Calculated properties

At the harmonic transition-state theory on rev-vdW-DF2 level, the reaction chd* → cyclo[CH2CHCHCHCHCH]* + H* on Mo(110) precovered with 10.7 CO per nm² (1.12 nm² cell, chd: 1,3-cyclohexadiene) (remark: this method missed its lab check on clean surfaces' barriers; may be too fast, as any rise to the separated fragments isn't counted) shows a log10 of the forward rate constant in s⁻¹ (200 °C) of 5.8, a log10 of the forward rate constant in s⁻¹ (300 °C) of 6.5 and a log10 of the forward rate constant in s⁻¹ (400 °C) of 7.0.

At the harmonic transition-state theory on optB88-vdW//rev-vdW-DF2 level, dissociation of adsorbed AlCl2I into AlCl2* and I* on Al-terminated Ni2Al3(10-11) (remark: the same calculation in rev-vdW-DF2 missed its lab check on barriers) shows a log10 of the forward rate constant in s⁻¹ (200 °C) of 9.9, a log10 of the forward rate constant in s⁻¹ (300 °C) of 10.4, a log10 of the forward rate constant in s⁻¹ (400 °C) of 10.8, a log10 of the backward rate constant in s⁻¹ (300 °C, per site at unit coverages) of 10.0 and a log10 of the reaction probability per collision from the gas (300 °C) of 0.0.

According to harmonic transition-state theory on RPBE//rev-vdW-DF2, the reaction AlH3(N(CH3)3)* → AlH2(N(CH3)3)* + H* on Ru(0001) precovered with 1.3 hfac per nm² (1.59 nm² cell, hfac: hexafluoroacetylacetonate) (remark: it may split as it lands; may be too fast, as any rise to the separated fragments isn't counted) has a log10 of the forward rate constant in s⁻¹ (200 °C) of 12.6, a log10 of the forward rate constant in s⁻¹ (300 °C) of 12.8 and a log10 of the forward rate constant in s⁻¹ (400 °C) of 12.9.

According to harmonic transition-state theory on rev-vdW-DF2, the surface reaction RhH(CO)_ads → Rh(CO)_ads + H_ads on single-crystal Rh(111) (remark: this method missed its lab check on barriers; a ligand is bound by another atom than usual) has a log10 of the forward rate constant in s⁻¹ (200 °C) of 11.4, a log10 of the forward rate constant in s⁻¹ (300 °C) of 11.8 and a log10 of the forward rate constant in s⁻¹ (400 °C) of 12.1.

According to harmonic transition-state theory on RPBE//rev-vdW-DF2, the surface reaction Al(CH$_3$)$_2$Cl(a) → Al(CH$_3$)Cl(a) + CH$_3$(a) on Al-terminated Al$_3$Ta(110) with F preadsorbed at 15.1 atoms nm⁻² (surface cell area 1.4 nm²) (remark: the surface itself rearranges; the layer rearranges into a lower form than its reference; the layer has a lower arrangement that the search missed; the saddle has no imaginary mode on a rigid slab; counts from the reactant's rearranged layer; the search may have missed a lower arrangement of the layer; may include a further rebuilding of the surface; may be too fast, as any rise to the separated fragments isn't counted) has a log10 of the forward rate constant in s⁻¹ (200 °C) of -13.4, a log10 of the forward rate constant in s⁻¹ (300 °C) of -9.1 and a log10 of the forward rate constant in s⁻¹ (400 °C) of -6.1.

At the harmonic transition-state theory on optB88-vdW//rev-vdW-DF2 level, the reaction Ir(MeCp)(chd)* + O* → Ir(MeCp)* + cyclo[CH(O)CHCH2CH2CHCH]* on Ir(100) (chd: 1,3-cyclohexadiene) (remark: the same calculation in rev-vdW-DF2 missed its lab check on barriers; an adsorbate's ring lies on the surface, and has nearly left its metal; the path may rise further; the barrier may be far too high, as the path may not begin at the reactant's lowest pose; only an estimate, as no saddle converged) shows a log10 of the forward rate constant in s⁻¹ (200 °C, per site at unit coverages) of -1.2, a log10 of the forward rate constant in s⁻¹ (300 °C, per site at unit coverages) of 1.2 and a log10 of the forward rate constant in s⁻¹ (400 °C, per site at unit coverages) of 3.0.

According to harmonic transition-state theory on r²SCAN+rVV10//rev-vdW-DF2, the reaction CH3CH* → CH3* + CH* on Si/Ti-terminated Ti5Si3(0001) (remark: the same calculation in rev-vdW-DF2 missed its lab check on barriers; run without spin, with rev-vdW-DF2's change with spin added; the program warned about an electronic state) has a log10 of the forward rate constant in s⁻¹ (200 °C) of 2.2, a log10 of the forward rate constant in s⁻¹ (300 °C) of 4.3, a log10 of the forward rate constant in s⁻¹ (400 °C) of 5.9 and a log10 of the backward rate constant in s⁻¹ (300 °C, per site at unit coverages) of -5.0.

According to harmonic transition-state theory on optB88-vdW//rev-vdW-DF2, the reaction Ti(N(CH3)2)2Cl* → Ti(N(CH3)2)Cl* + N(CH3)2* on Si/Ti-terminated C54-TiSi2(131) (axes a < b < c) (remark: the same calculation in rev-vdW-DF2 missed its lab check on barriers) has a log10 of the forward rate constant in s⁻¹ (200 °C) of 2.0, a log10 of the forward rate constant in s⁻¹ (300 °C) of 4.0, a log10 of the forward rate constant in s⁻¹ (400 °C) of 5.4 and a log10 of the backward rate constant in s⁻¹ (300 °C, per site at unit coverages) of 2.9.

According to harmonic transition-state theory on rev-vdW-DF2, cleavage of TiCl$_4$* into TiCl$_3$* + Cl* on an Al$_3$Ti(110) slab terminated by Al and pre-covered by 7.1 CH$_3$ per nm² (surface cell area 1.4 nm²) (remark: this method missed its lab check on clean surfaces' barriers; the layer has a lower arrangement that the search missed; the surface itself rearranges; the layer rearranges into a higher form than its reference, and a lower one may exist; the search may have missed a lower arrangement of the layer; the layer is metastable; getting through the layer probably has a higher barrier; only an estimate, as no saddle converged; may be too fast, as any rise to the separated fragments isn't counted) has a log10 of the forward rate constant in s⁻¹ (200 °C) of 8.3, a log10 of the forward rate constant in s⁻¹ (300 °C) of 8.7, a log10 of the forward rate constant in s⁻¹ (400 °C) of 8.9 and a log10 of the reaction probability per collision from the gas (300 °C, if the layer doesn't block it) of -4.5.

At the harmonic transition-state theory on rev-vdW-DF2 level, the reaction Ru(acac)2(CO)2* → Ru(acac)2(CO)* + CO* on Al-terminated RuAl(100) precovered with 11.2 H per nm² (1.61 nm² cell, acac: acetylacetonate) (remark: this method missed its lab check on clean surfaces' barriers; may be too fast, as any rise to the separated fragments isn't counted) shows a log10 of the forward rate constant in s⁻¹ (200 °C) of 2.5, a log10 of the forward rate constant in s⁻¹ (300 °C) of 4.5 and a log10 of the forward rate constant in s⁻¹ (400 °C) of 5.8.

At the harmonic transition-state theory on RPBE//rev-vdW-DF2 level, the reaction Zr(cyclo[C(CH2)CHCHCHCH])(MeCp)* → Zr(MeCp)* + cyclo[C(CH2)CHCHCHCH]* on Si-terminated ZrSi2(021) (axes c < a < b) (remark: a lower path, on which other bonds change too, may exist; only an estimate, as no saddle converged) shows a log10 of the forward rate constant in s⁻¹ (200 °C) of -1.0, a log10 of the forward rate constant in s⁻¹ (300 °C) of 1.7, a log10 of the forward rate constant in s⁻¹ (400 °C) of 3.6 and a log10 of the backward rate constant in s⁻¹ (300 °C, per site at unit coverages) of -3.8.

At the harmonic transition-state theory on r²SCAN+rVV10//rev-vdW-DF2 level, cleavage of SiHCl$_3$* into SiHCl$_2$* + Cl* on a Mo$_3$Si(110) slab terminated by Si and pre-covered by 3.7 N(CH$_3$)$_2$ per nm² (surface cell area 1.35 nm²) (remark: the same calculation in rev-vdW-DF2 missed its lab check on clean surfaces' barriers; the barrier may be too high, as the path starts above the reactants' lowest state; the search may have missed a lower arrangement of the layer; a lower path may have been missed; DFT didn't follow the whole path) shows a log10 of the forward rate constant in s⁻¹ (200 °C) of 0.1, a log10 of the forward rate constant in s⁻¹ (300 °C) of 2.1, a log10 of the forward rate constant in s⁻¹ (400 °C) of 3.5 and a log10 of the reaction probability per collision from the gas (300 °C, if the layer doesn't block it) of -10.9.

At the harmonic transition-state theory on RPBE//rev-vdW-DF2 level, H atom transfer from adsorbed CH$_3$CH(CH$_3$)CH$_3$ to the Al-terminated NiAl(100) surface, leaving CH$_3$CH(CH$_2$)CH$_3$* (remark: the reactant is unbound in this method, so this means little) shows a log10 of the forward rate constant in s⁻¹ (200 °C) of 0.8, a log10 of the forward rate constant in s⁻¹ (300 °C) of 2.8 and a log10 of the forward rate constant in s⁻¹ (400 °C) of 4.2.

According to harmonic transition-state theory on rev-vdW-DF2, the reaction Hf(NH2)Br4* → Hf(NH2)Br3* + Br* on Hf/N-terminated HfN(100) (remark: this method missed its lab check on barriers) has a log10 of the forward rate constant in s⁻¹ (200 °C) of 7.4, a log10 of the forward rate constant in s⁻¹ (300 °C) of 8.3, a log10 of the forward rate constant in s⁻¹ (400 °C) of 8.9 and a log10 of the backward rate constant in s⁻¹ (300 °C, per site at unit coverages) of 2.7.

According to harmonic transition-state theory on optB88-vdW//rev-vdW-DF2, the transfer of one phosphorus atom from adsorbed MoP(PF$_3$)$_2$ to the Mo/N-terminated β-Mo$_2$N(001) surface to leave adsorbed Mo(PF$_3$)$_2$ (remark: the same calculation in rev-vdW-DF2 missed its lab check on barriers; the saddle has no imaginary mode on a rigid slab) has a log10 of the forward rate constant in s⁻¹ (200 °C) of 12.1, a log10 of the forward rate constant in s⁻¹ (300 °C) of 12.2, a log10 of the forward rate constant in s⁻¹ (400 °C) of 12.3 and a log10 of the backward rate constant in s⁻¹ (300 °C, per site at unit coverages) of 9.8.

At the harmonic transition-state theory on rev-vdW-DF2 level, the reaction CH2CH(CH2)O* + O* → CH2CH(CH)O* + OH* on Pt(111) (remark: this method missed its lab check on barriers) shows a log10 of the forward rate constant in s⁻¹ (200 °C, per site at unit coverages) of 0.2, a log10 of the forward rate constant in s⁻¹ (300 °C, per site at unit coverages) of 2.4, a log10 of the forward rate constant in s⁻¹ (400 °C, per site at unit coverages) of 4.0 and a log10 of the backward rate constant in s⁻¹ (300 °C, per site at unit coverages) of 7.2.